First-principles data

Compound, Symmetry, Method, Remark, Result
C10H8CuN2O6PV, P-1, r2SCAN+rVV10, -, field gradient Vzz (Cu) -10.1 ×10²¹ V/m²; field gradient's asymmetry (Cu) 0.10; quadrupole coupling size (Cu) 53.8 MHz; highest NQR line (Cu) 27.0 MHz; field gradient Vzz (V) -4.12 ×10²¹ V/m²; field gradient's asymmetry (V) 0.33
PdLiKF5, "C2/c, #15", r2SCAN shifted to the HSE06 gap, -, calculated onset above band gap 0.09 eV; onset of direct absorption at 10 per μm 2.89 eV; direct absorption at 589 nm 0.00 per μm; efficiency of an ideal solar cell 0.5 μm thick by direct absorption 9.2 %
AuCu2Mg3Y3, "P-62m, #189", r2SCAN meta-GGA, -, mean Bader charge (Y) 1.52 e; mean Bader charge (Mg) 1.30 e; mean Bader charge (Cu) -2.56 e; mean Bader charge (Au) -3.37 e
In3Y2Sr, "P4/mmm, #123", r2SCAN meta-GGA, -, elastic constant (C11) 55.9 GPa; elastic constant (C12) 45.2 GPa; elastic constant (C13) 40.8 GPa; elastic constant (C33) 64.5 GPa; elastic constant (C44) 38.8 GPa; elastic constant (C66) 42.5 GPa
C9H14ClNO4, "P-1, #2", r2SCAN+rVV10, -, energy of formation -0.2 eV per atom
FeAcLaN3, "P2_1/m, #11", r2SCAN meta-GGA, -, net moment 0.0 μB per atom
EuB3H12, "Fm-3c, #226", r2SCAN meta-GGA, -, volume 11 Å³ per atom
magnesium cyanamide (MgCN2), "P6_3/mmc, #194", GW (G0W0@r2SCAN), -, calculated least direct gap 6.82 eV; quasiparticle weight at valence top 0.81; quasiparticle weight at conduction bottom 0.84
ZrRu4Zn2Ge, P4/mmm, r2SCAN meta-GGA, -, Curie temperature 92 K; mean field temperature 125 K; Curie Weiss temperature 125 K; magnon bandwidth 365 meV
UGeO4, I41/a, HSE06 hybrid DFT, -, calculated least direct gap 3.07 eV
Sc2Se, "P-3m1, #164", r2SCAN meta-GGA, -, net moment 0.0 μB per atom
K2Cu5(OH)4Cl8·2H2O, "Pc, #7", r2SCAN+U, -, nearest neighbours (O–H) 0.97 Å; nearest neighbours (Cu–O) 1.96 Å; nearest neighbours (Cu–Cl) 2.21 Å; nearest neighbours (K–O) 2.73 Å
Ta4CaSe8, "R-3m, #166", r2SCAN meta-GGA, -, states at Fermi level with spin-orbit coupling 0.51 per eV per atom
Nb5GaSb2, I4/mcm, r2SCAN meta-GGA, -, quadrupole coupling size (Sb) 185 MHz; highest NQR line (Sb) 54.2 MHz
Zn5Pd4Ru, "Pmmm, #47", r2SCAN meta-GGA, "metallic, and in good metals electrons carry most of the heat", bulk over shear modulus 2.82; longitudinal sound speed 4.91 km/s; transverse sound speed 2.41 km/s; mean sound speed 2.71 km/s; Debye temperature 336 K; minimum lattice thermal conductivity 0.94 W/(m K)
PuCu2Br8, "C2/m, #12", r2SCAN+U+rVV10, -, energy of formation -0.9 eV per atom